## LiNbO3-type magnesium metagermanate
DFT (r2SCAN) results
shear modulus of elasticity: 119 GPa
Young's modulus E: 300 GPa

## cubic NiZnSn in F-43m, no. 216
DFT (r2SCAN) results
shear modulus of elasticity: 40 GPa
Young's modulus E: 108 GPa

## rhombohedral sodium indate in R-3m, no. 166
r2SCAN+rVV10 results
shear modulus of elasticity: 66 GPa
Young's modulus E: 165 GPa

## YBe3As3 in R-3
r2SCAN+rVV10 results
shear modulus of elasticity: 54 GPa
Young's modulus E: 133 GPa

## orthorhombic LuFe2BC in Cmcm, no. 63
DFT (r2SCAN) results
shear modulus of elasticity: 107 GPa
Young's modulus E: 268 GPa

## rhombohedral Rb6SBr4 in R-3c, no. 167
r2SCAN+rVV10 results
shear modulus of elasticity: 6 GPa
Young's modulus E: 16 GPa

## tetragonal Ti4VSi3 in I4/mcm, no. 140
r2SCAN+rVV10 results
shear modulus of elasticity: 96 GPa
Young's modulus E: 241 GPa

## Ni13ZnGe8 in P3121
DFT (r2SCAN) results
shear modulus of elasticity: 65 GPa
Young's modulus E: 173 GPa

## monoclinic YAlSe3 in P21/c, no. 14
r2SCAN+rVV10 results
shear modulus of elasticity: 23 GPa
Young's modulus E: 60 GPa

## tetragonal NbNi12Sn3 in P4/mmm, no. 123
DFT (r2SCAN) results
shear modulus of elasticity: 92 GPa
Young's modulus E: 239 GPa

## cubic Ti2WIn in Fm-3m, no. 225
DFT (r2SCAN) results
shear modulus of elasticity: 52 GPa
Young's modulus E: 141 GPa

## monoclinic KMgSbTe3 in P21/m, no. 11
r2SCAN+rVV10 results
shear modulus of elasticity: 12 GPa
Young's modulus E: 29 GPa